First-principles data

HSEsol run on CoPt3Cu4 (C2/m) finished: density of states N(E) averaged over approximately E_F ± 0.2 eV = 0.291 states/eV per atom, spin polarization near the Fermi level = -11.51 %, maximum spin magnetic moment on a single atom = 2.360 Bohr magnetons
DFT-LDA run on CdMnSe2 (Cm), +1.6% biaxial strain in the (001) plane finished: calculated energy band gap = 0.47 eV
DFT (PBEsol) run on PbCdSn2Se4 (P-1) finished: relative energy E_rel (reference: P2/m ordering) = -6.875 meV/atom
DFT (r2SCAN) run on ordered In0.875Al0.125Sb (Pmm2), -3% uniaxial strain along [001] (remark: doubtful: the cells may differ in a second way, such as a distortion that only some of them made, so their differences needn't come from the stated change) finished: V/N = 27.6 Å³/atom